When the initial uptake of HfCl4 after the inhibitor trimethoxy(propyl)silane (100 Pa; a full layer wherever it stays) on Cu(111) (bare) versus the hydroxylated monoclinic ZrO$_2$(-111) surface (4.5 bridging OH groups per nm²) (P$_{prec}$ = 10 Pa) is calculated with transition-state theory on r2SCAN+rVV10 (no better than guessing on published processes) (remark: this method missed its lab check on sticking probabilities; first steps on ideal surfaces, not a film's selectivity; the limits are for a further step that takes 1 s or no time; this approach missed its lab check on selectivity; uptake on ZrO2 may be too low), the lower bound on log10(r$_{uptake}$ on Cu(111) / r$_{uptake}$ on ZrO$_2$) at 150 °C is 10.0, the lower bound on log10(r$_{uptake}$ on Cu(111) / r$_{uptake}$ on ZrO$_2$) at 250 °C is 6.0, the lower bound on log10(r$_{uptake}$ on Cu(111) / r$_{uptake}$ on ZrO$_2$) at 350 °C is 3.3, the upper limit of the common logarithm of the uptake rate on Cu(111) divided by that on ZrO$_2$, 150 °C is 13.0, the upper limit of the common logarithm of the uptake rate on Cu(111) divided by that on ZrO$_2$, 250 °C is 11.5 and the upper limit of the common logarithm of the uptake rate on Cu(111) divided by that on ZrO$_2$, 350 °C is 10.5.